First-principles data

Q: What does r²SCAN give for Ag2MgSnS4 in I-4, tetragonal?
A: The in-plane (ab) hole effective mass is 1.6 m0 and the c-axis hole effective mass is 0.82 m0.

Task: estimate the r²SCAN+rVV10 result for RbFeSeS in C2/m.
Answer: hole effective mass along the b axis 0.76 m0, hole effective mass mh* normal to the (001) plane 1.5 m0 and mh* along a 1.7 m0

Task: estimate the r²SCAN result for NbMn2P12 in C2/c, monoclinic.
Answer: hole effective mass along the b axis 1.9 m0, hole effective mass at 26 degrees from the crystallographic a direction 4.8 m0 and hole effective mass at 26° from the c* axis 21 m0

Task: estimate the r²SCAN result for Ca3SiN3F in C2/c.
Answer: hole effective mass at 26 degrees from the crystallographic a direction 2.1 m0, effective hole mass 9° away from the [101] direction 6.7 m0 and hole effective mass along the b axis 6.8 m0